{"formula": "LaYCN2O2", "sg": "P3m1, No. 156", "case": "under an applied pressure of 15 GPa", "xc": "SevenNet-l3i5 (machine-learned potential)", "remark": "without LO-TO splitting", "highest-frequency Γ mode without LO–TO splitting [1/cm]": 2287}
{"formula": "Au2BrI", "sg": "P-42_1m, No. 113", "case": "under an applied pressure of 1 GPa", "xc": "HSE06+D3(BJ)", "remark": "without LO-TO splitting", "highest-frequency Γ mode without LO–TO splitting [1/cm]": 244}